First-principles data

HSE06+SOC run on bismuth(III) sulfide (space group R-3m), electron carriers finished: Seebeck coefficient at 900 K (doping 1e+18 per cm³) = -255 μV/K, Seebeck coefficient at 900 K (doping 1e+19 per cm³) = -295 μV/K, Seebeck coefficient at 900 K (doping 1e+20 per cm³) = -134 μV/K